compound, space group, case, functional, remark, result
AlGa4In2P7, Imm2, "+2% strain along [100], no Poisson relaxation", r2SCAN, -, min. optical phonon freq. at Γ (imag. as negative) 54.00 1/cm; ⟨ε∞⟩ 9.303; mean long-wavelength refractive index 3.050
KCa2InBr6, R3, -, HSE06, -, theoretical E_gap 4.33 eV
GaInSc4N2, P-6m2, -, MS-PBEl, -, enthalpy of formation -1.18 eV per atom
Mn2GeSiAs4, I-4, -, PBEsol, not the ground state, mean density of states in a window of roughly ±0.4 eV centred on EF 0.569 states/eV per atom; spin polarisation of the electronic states near the Fermi level -17.99 %; largest single-site spin moment (m_max) 3.660 Bohr magnetons
InGaAl3P5, Imm2, -1% biaxial strain in the (001) plane, HSE06, -, theoretical E_gap 2.14 eV
CsKMg2Sb2, P4mm, -, PBEsol, -, elastic constant C13 11.71 GPa; elastic constant C33 22.71 GPa; elastic constant C44 7.79 GPa; νH 0.244; longitudinal wave speed cL in a polycrystal 3.055 km/s; shear sound speed (polycrystalline) 1.777 km/s
Sn2Pb3SeTe4, R3m, -, HSE06, -, theoretical lowest direct band-gap energy E_dir 0.532 eV; hole conductivity effective mass (directional harmonic mean) 0.092 m_0
calcium oxide, P6_3/mmc, "biaxially strained by +1.5% in the (0001) plane, cell otherwise fixed", r2SCAN, -, energy difference ΔE with respect to the unstrained lattice 5.352 meV/atom; average in-plane stress (tensile positive) 4.034 GPa
RuNiSrGe2, I-4m2, -, r2SCAN, without LO-TO splitting, top zone-centre optical mode 284 1/cm
Rb2AgTlI4, P2/m, -, PBEsol, doubtful, hole conductivity effective mass (directional harmonic mean) 1.681 m_0
Al2InScN4, P-4m2, external pressure of 7.5 GPa, SevenNet-0 (machine-learned potential), -, min. optical phonon freq. at Γ (imag. as negative) 118.0 1/cm
In2Al3P4Sb, Cm, -, PBEsol, doubtful, hole conductivity effective mass (directional harmonic mean) 0.241 m_0
NbCu3Se3Te, R3m, -, r2SCAN, -, hole conductivity effective mass (directional harmonic mean) 0.542 m_0
Zr4In2BC, P-3m1, -, r2SCAN, -, calculated density 6.715 g/cm³; avg. NN distance rNN 2.553 Å; unit-cell edge length a 3.406 Å; c-axis length 15.19 Å; average of the 6 shortest interatomic distances from the C site 2.320 Å
Hg5CdTe6, P3m1, -0.8% strain applied along the [0001] axis, Stillinger-Weber (force field), -, energy difference ΔE with respect to the unstrained lattice 0.326 meV/atom; tension-positive uniaxial stress -0.399 GPa
CaSb2S4, R-3m, -, r2SCAN+D3(BJ), -, theoretical lowest direct band-gap energy E_dir 1.162 eV